| compound | space group | theory | interband ε2 (0.5 eV) | interband ε2 (0.75 eV) | interband ε2 (1 eV) | interband ε2 (1.25 eV) | interband ε2 (1.5 eV) | interband ε2 (2 eV) |
|---|---|---|---|---|---|---|---|---|
| Pt6AgZn10 | P-31m, #162 | r2SCAN meta-GGA | 156 | 69 | 47 | 25 | 16 | 8.7 |